First-principles data

ordered Hf0.5Zr0.5O2 (P2_1/c, #14) by HSE03 => calculated lowest direct band-gap energy E_dir 5.122 eV
alpha-molybdenum disilicide (I4/mmm, #139), (001) surface, 3.9 Å thick film by PBEsol => surface energy 2.6 J/m2
CsKPbO3 (P21/m) by SevenNet-0 (machine-learned potential) => Hill-averaged shear modulus G_H 10.77 GPa, VRH Young's modulus 28.88 GPa, maximum phonon frequency at Γ (simulation cell) 545.0 cm-1, Poisson's ratio (Voigt–Reuss–Hill average) 0.341, polycrystalline longitudinal sound velocity 2.872 km s⁻¹, v_t (polycrystal) 1.412 km s⁻¹
AgCu (C2/m, #12), (001) surface, 4.3 Å thick film by vdW-DF-C09 (remark: doubtful) => work function 4.6 eV